formula	symmetry	functional	electron-phonon coupling constant λ (r2SCAN)
Pd4SrAs2	P42/mnm	linear response in r2SCAN	0.36
Sc4GeTe3	P2/c	linear response in r2SCAN	0.22
Pt7ScGe2	I4/mmm	linear response in r2SCAN	0.18
Zr3ZnO	Cmcm	linear response in r2SCAN	0.50
ThY4N5	I4/m	linear response in r2SCAN	0.27
Cd4CaBa	P6/mmm	linear response in r2SCAN	0.63
Sc3SnN2	P63/mmc	linear response in r2SCAN	0.17
Ir4Ca3Ge4	I-43m	linear response in r2SCAN	0.75
Al5Pt3Tb2	Cmc21	linear response in r2SCAN	0.52
AuPd4B	C2/m	linear response in r2SCAN	0.13
Ga3Pt8Pr3	C2/m	linear response in r2SCAN	0.38
Cd4ErSr	P6/mmm	linear response in r2SCAN	0.32